Computed values

| Compound | Symmetry | Method | Result |
|---|---|---|---|
| Pd8CuAuIn6 | I4/mmm | SevenNet-l3i5 (machine-learned potential) | highest Γ-point phonon frequency of the simulation cell 167.8 cm^-1; mixing energy relative to Pd4CuIn3 and Pd4AuIn3 in the P4/mmm structure 3.878 meV per atom |
| Ti4CuAg5 | Amm2 | PET-OMat-S (machine-learned potential) | highest Γ-point phonon frequency of the simulation cell 219.4 cm^-1 |
| ordered CuI0.75Cl0.25 | P-43m | r2SCAN | highest Γ-point phonon frequency of the simulation cell 185.0 cm^-1; mixing energy relative to CuI and CuCl in the F-43m structure 20.80 meV per atom |
| Mg2Pt5As2 | P4/mmm | PET-OMat-S (machine-learned potential) | highest Γ-point phonon frequency of the simulation cell 303.0 cm^-1 |